Task: estimate the PBEsol + transition-state theory with r²SCAN vibrations result for Ni₂Si (space group Pnma, orthorhombic) (Si-rich by 0.2 at.%) (remark: the same calculation in r2SCAN missed its lab check on diffusion in compounds; a lower path may exist).
Answer: E_a of the net-transport (non-tracer) diffusivity of Si along b at 300 °C 1.27 eV, log₁₀ of the b-axis Si diffusivity for net mass transport (not the tracer diffusivity) in cm²/s at 100 °C -23.0, log₁₀ of the b-axis Si diffusivity for net mass transport (not the tracer diffusivity) in cm²/s at 300 °C -16.7 and log₁₀ of the b-axis Si diffusivity for net mass transport (not the tracer diffusivity) in cm²/s at 400 °C -15.1

Task: estimate the r²SCAN + transition-state theory with r²SCAN vibrations result for Ru2Si (space group Pnma) (0.2 at.% excess Si) (remark: this method missed its lab check on diffusion in compounds; a lower path may exist).
Answer: diffusion activation energy Q of Si along [100] for net transport, not tracer diffusion, at 300 °C 2.32 eV, log10 D_Si (cm²/s) at 100 °C, ∥ a, net transport, not tracer -36.3, log10 D_Si (cm²/s) at 300 °C, ∥ a, net transport, not tracer -25.3, log10 D_Si (cm²/s) at 400 °C, ∥ a, net transport, not tracer -22.3, pre-exponential factor of the net-transport (not tracer) diffusion coefficient of Si along a 1e-05 cm²/s and activation volume for net-transport (non-tracer) diffusion of Si along the a axis 0.88 atomic volumes

Q: What does RPBE + transition-state theory with r²SCAN vibrations give for NiSi (space group Pnma, orthorhombic) (exactly stoichiometric) (remark: the same calculation in r2SCAN missed its lab check on diffusion in compounds; a lower path may exist)?
A: The diffusion activation energy Q of Si along [100] for net transport, not tracer diffusion, at 300 °C is 2.69 eV, the log10 D_Si (cm²/s) at 100 °C, ∥ a, net transport, not tracer is -37.4, the log10 D_Si (cm²/s) at 300 °C, ∥ a, net transport, not tracer is -24.7 and the log10 D_Si (cm²/s) at 400 °C, ∥ a, net transport, not tracer is -21.2.

Q: What does r²SCAN + transition-state theory with r²SCAN vibrations give for HfSi (space group Pnma) (stoichiometric crystal) (remark: this method missed its lab check on diffusion in compounds; a lower path may exist)?
A: The diffusion activation energy Q of Si along [100] for net transport, not tracer diffusion, at 300 °C is 5.88 eV, the log10 D_Si (cm²/s) at 100 °C, ∥ a, net transport, not tracer is -78.7, the log10 D_Si (cm²/s) at 300 °C, ∥ a, net transport, not tracer is -51.0, the log10 D_Si (cm²/s) at 400 °C, ∥ a, net transport, not tracer is -43.3, the pre-exponential factor of the net-transport (not tracer) diffusion coefficient of Si along a is 5 cm²/s and the activation volume for net-transport (non-tracer) diffusion of Si along the a axis is 1.20 atomic volumes.

Task: estimate the RPBE + transition-state theory with r²SCAN vibrations result for CoSi (space group P213) (0.2 at.% excess Co) (remark: the same calculation in r2SCAN missed its lab check on diffusion in compounds; a lower path may exist).
Answer: -d ln D/d(1/k_BT) at 300 °C, D being the net-transport (not tracer) diffusivity of Si 1.89 eV

Task: estimate the RPBE + transition-state theory with r²SCAN vibrations result for ZrSi₂ (space group Cmcm, orthorhombic) (Si-rich by 0.2 at.%) (remark: the same calculation in r2SCAN missed its lab check on diffusion in compounds; a lower path may exist).
Answer: E_a(Si, ∥ c, 300 °C) for net transport, non-tracer 1.87 eV, log₁₀ of the c-axis Si diffusivity for net mass transport (not the tracer diffusivity) in cm²/s at 100 °C -26.2, log₁₀ of the c-axis Si diffusivity for net mass transport (not the tracer diffusivity) in cm²/s at 300 °C -17.4 and log₁₀ of the c-axis Si diffusivity for net mass transport (not the tracer diffusivity) in cm²/s at 400 °C -15.0

Task: estimate the r²SCAN + transition-state theory with r²SCAN vibrations result for CaSi (space group Cmcm) (0.2 at.% excess Si) (remark: this method missed its lab check on diffusion in compounds; a lower path may exist; uses lower magnetic states in which it wasn't relaxed).
Answer: E_a of the net-transport (non-tracer) diffusivity of Si along b at 300 °C 0.98 eV, log₁₀ of the b-axis Si diffusivity for net mass transport (not the tracer diffusivity) in cm²/s at 100 °C -19.1, log₁₀ of the b-axis Si diffusivity for net mass transport (not the tracer diffusivity) in cm²/s at 300 °C -14.4, log₁₀ of the b-axis Si diffusivity for net mass transport (not the tracer diffusivity) in cm²/s at 400 °C -13.2, pre-exponential D_0 for net mass transport of Si along [010], non-tracer 2e-06 cm²/s and activation volume ΔV* of the net-transport diffusion coefficient of Si along b (not the tracer coefficient) 1.06 atomic volumes

Q: What does PBEsol + transition-state theory with r²SCAN vibrations give for Ta2Si (space group I4/mcm) (0.2 at.% excess Ta) (remark: the same calculation in r2SCAN missed its lab check on diffusion in compounds; a lower path may exist)?
A: The E_a(Si, ∥ c, 300 °C) for net transport, non-tracer is 1.93 eV, the log₁₀ of the c-axis Si diffusivity for net mass transport (not the tracer diffusivity) in cm²/s at 100 °C is -28.8, the log₁₀ of the c-axis Si diffusivity for net mass transport (not the tracer diffusivity) in cm²/s at 300 °C is -19.7 and the log₁₀ of the c-axis Si diffusivity for net mass transport (not the tracer diffusivity) in cm²/s at 400 °C is -17.2.